First-principles data

r²SCAN-D4/SMD//B3LYP-D4 gives Si-Si scission by NH2O⁻(aq) (Si model cluster: SiH(SiH3)(OH)-SiH3) (microsolvated by 3 extra waters, 1 mol/L etchant, associative route) (remark: this method missed its lab check) a Gibbs free energy change from the separated reactants to the product complex at 25 °C of -99.3 kJ mol⁻¹. r²SCAN-D4/SMD//B3LYP-D4 predicts that the aqueous oxidation of the Si-Ge bond of SiH(OH)2-GeH3 (a cluster model of SiGe) by H2O2 with HF (3 further explicit waters, etchant at 1 mol/L, its parts already together, multistep oxidation) (remark: this method missed its lab check) has a Gibbs free energy change from the separated reactants to the product complex at 25 °C of -462.4 kJ mol⁻¹. LC-ωPBE-D3(BJ)/SMD//B3LYP-D4 gives the cleavage of the Zr–O bond by aqueous F⁻ in the Zr(OH)3-OZr(OH)3 cluster model of ZrO2 (1 further explicit water, etchant at 1 M, pathway in which the metal is attacked first by the new group) (remark: this method missed its lab check; includes the metal's uptake of water; the metal may hold too few waters; with so few waters the separated reactants lie too high, so the etchant seems too reactive; forms with a further bridge, which can be much lower, were left out) a Gibbs free energy change from the separated reactants to the product complex at 25 °C of -34.8 kJ mol⁻¹. ωB97M-V/SMD//B3LYP-D4 predicts that H3O⁺-promoted hydrolysis of the Ge–O bond of the SiGe oxide model cluster Ge(OH)3-OSiH3 in water (microsolvated by 4 extra waters, 1 mol/L etchant, associative route) (remark: this method missed its lab check; probably too high, as the hydronium must stay beside the bond) has a Gibbs free energy change from the separated reactants to the product complex at 25 °C of 35.7 kJ mol⁻¹. r²SCAN-D4/SMD//B3LYP-D4 gives the aqueous oxidation of the Zn-Te bond of Zn(OH)(H2O)2-TeH (a cluster model of ZnTe) by Br2 (3 further explicit waters, etchant at 1 mol/L, multistep oxidation) (remark: this method missed its lab check; a structure keeps a stray imaginary mode; includes the metal's uptake of water; the metal may hold too few waters) a Gibbs free energy change from the separated reactants to the product complex at 25 °C of -202.5 kJ mol⁻¹. DLPNO-CCSD(T)/CBS//B3LYP-D4 plus ωB97M-V/SMD solvation predicts that the wet-etch step in which aqueous OH⁻ breaks the Ge-Si bond of the SiGe cluster model Ge(SiH3)(OH)2-SiH3 (no added explicit waters, c(etchant) = 1 mol dm⁻³, via an associative pathway) (remark: this method missed its lab check; with so few waters the separated reactants lie too high, so the etchant seems too reactive) has a Gibbs free energy change from the separated reactants to the product complex at 25 °C of -52.0 kJ mol⁻¹. ωB97M-V/C-PCM//B3LYP-D4 predicts that Ge-O bond breaking in the cluster Ge(GeH3)(OH)2-OGeH3, modelling the native oxide of germanium, by HF in aqueous solution (microsolvated by 3 extra waters, 1 mol/L etchant, associative route) (remark: this method missed its lab check) has a Gibbs free energy change from the separated reactants to the product complex at 25 °C of 9.8 kJ mol⁻¹. PBE0-D3(BJ)/SMD//B3LYP-D4 predicts that the aqueous cleavage of the Ge-Ge bond of Ge(OGeH3)3-GeH3 (a cluster model of germanium under its native oxide) by F⁻ (microsolvated by 3 extra waters, 1 mol/L etchant, associative route) (remark: this method missed its lab check) has a Gibbs free energy change from the separated reactants to the product complex at 25 °C of 37.8 kJ mol⁻¹. PBE0-D3(BJ)/SMD//B3LYP-D4 gives the aqueous oxidation of the Si-Ge bond of SiH2(OH)-GeH3 (a cluster model of SiGe) by H2O2 with F⁻ (3 further explicit waters, etchant at 1 mol/L, its parts already together, multistep oxidation) (remark: this method missed its lab check) a Gibbs free energy change from the separated reactants to the product complex at 25 °C of -428.6 kJ mol⁻¹. r²SCAN-D4/SMD//B3LYP-D4 gives the aqueous cleavage of the Si-N bond of Si(OH)3-NHSiH3 (a cluster model of silicon nitride) by HF2⁻ (no further explicit waters, etchant at 1 mol/L, associative path) (remark: this method missed its lab check; with so few waters the separated reactants lie too high, so the etchant seems too reactive) a Gibbs free energy change from the separated reactants to the product complex at 25 °C of -50.9 kJ mol⁻¹. ωB97M-V/C-PCM//B3LYP-D4 gives the Si-O bond of SiF2-O in the SiF2O(SiH2O)3 ring broken by aqueous HF, as a cluster model of SiO2 (microsolvated by 3 extra waters, 1 mol/L etchant, associative route) (remark: this method missed its lab check) a Gibbs free energy change from the separated reactants to the product complex at 25 °C of 31.7 kJ mol⁻¹. ωB97M-V/C-PCM//B3LYP-D4 gives the wet-etch step in which aqueous HF2⁻ breaks the Sc-N bond of the ScN cluster model Sc(OH)F(H2O)-NHSc(OH)2(H2O) (3 added explicit waters, c(etchant) = 1 mol/L, via initial addition of the new group to the metal) (remark: this method missed its lab check; includes the metal's uptake of water; the metal may hold too few waters; forms with a further bridge, which can be much lower, were left out) a Gibbs free energy change from the separated reactants to the product complex at 25 °C of -248.3 kJ mol⁻¹. LC-ωPBE-D3(BJ)/SMD//B3LYP-D4 gives the acid hydrolysis reaction of SiF3-OZr(OH)3 with H3O⁺ (aqueous Si–O cleavage, Zr silicate cluster model) (microsolvated by 3 extra waters, 1 mol/L etchant, associative route) (remark: this method missed its lab check; includes the metal's uptake of water; the metal may hold too few waters; forms with a further bridge, which can be much lower, were left out) a Gibbs free energy change from the separated reactants to the product complex at 25 °C of -34.1 kJ mol⁻¹. r²SCAN-D4/SMD//B3LYP-D4 predicts that the acid hydrolysis reaction of SiF3-OHf(OH)3 with H3O⁺ (aqueous Si–O cleavage, Hf silicate cluster model) (microsolvated by 3 extra waters, 1 mol/L etchant, associative route) (remark: this method missed its lab check; includes the metal's uptake of water; the metal may hold too few waters; forms with a further bridge, which can be much lower, were left out) has a Gibbs free energy change from the separated reactants to the product complex at 25 °C of -33.3 kJ mol⁻¹. LC-ωPBE-D3(BJ)/SMD//B3LYP-D4 gives the aqueous cleavage of the Si-N bond of Si(OH)3-NHSi(NH2)3 (a cluster model of silicon nitride) by F⁻ (3 further explicit waters, etchant at 1 mol/L, associative path) (remark: this method missed its lab check) a Gibbs free energy change from the separated reactants to the product complex at 25 °C of 10.7 kJ mol⁻¹. ωB97M-V/C-PCM//B3LYP-D4 gives the aqueous cleavage of the Ge-Ge bond of Ge(OGeH3)2(GeH3)-GeH3 (a cluster model of germanium under its native oxide) by OH⁻ (3 further explicit waters, etchant at 1 mol/L, associative path) (remark: this method missed its lab check) a Gibbs free energy change from the separated reactants to the product complex at 25 °C of -2.2 kJ mol⁻¹. DLPNO-CCSD(T)/CBS//B3LYP-D4 plus ωB97M-V/SMD solvation predicts that the HF-assisted hydrolysis of the Si–F bond in Si(OH)2F-F in aqueous solution (microsolvated by 3 extra waters, 1 mol/L etchant, associative route) (remark: this method missed its lab check) has a Gibbs free energy change from the separated reactants to the product complex at 25 °C of 39.5 kJ mol⁻¹. ωB97M-V/C-PCM//B3LYP-D4 gives the aqueous Zr(OH)2F-OZr(OH)3 + HF + H3O⁺ reaction (Zr–O cleavage, ZrO2 cluster model) (explicit solvation by 3 extra waters, 1 molar etchant in preassociated form, bond from metal to entering group formed first) (remark: this method missed its lab check; includes the metal's uptake of water; the metal may hold too few waters; forms with a further bridge, which can be much lower, were left out) a Gibbs free energy change from the separated reactants to the product complex at 25 °C of -221.5 kJ mol⁻¹. r²SCAN-D4/SMD//B3LYP-D4 gives the aqueous cleavage of the B-O bond of B(OH)2-OSi(OH)3 (a cluster model of borosilicate glass) by HF (4 further explicit waters, etchant at 1 mol/L, associative path) (remark: this method missed its lab check) a Gibbs free energy change from the separated reactants to the product complex at 25 °C of 11.6 kJ mol⁻¹. ωB97M-V/C-PCM//B3LYP-D4 gives aqueous Si-Sn scission with HF as the etching species (SiF3-SnH3 cluster for SiGeSn) (microsolvated by 3 extra waters, 1 mol/L etchant, associative route) (remark: this method missed its lab check) a Gibbs free energy change from the separated reactants to the product complex at 25 °C of -77.1 kJ mol⁻¹. r²SCAN-D4/SMD//B3LYP-D4 predicts that neutral Al–O bond hydrolysis in AlF2(H2O)–OAl(OH)2(H2O) (Al2O3 cluster model) in water (3 extra explicit H2O, pure water, hydrolysis reaction) (remark: this method missed its lab check; includes the metal's uptake of water; the metal may hold too few waters; forms with a further bridge, which can be much lower, were left out) has a Gibbs free energy change from the separated reactants to the product complex at 25 °C of -38.1 kJ mol⁻¹.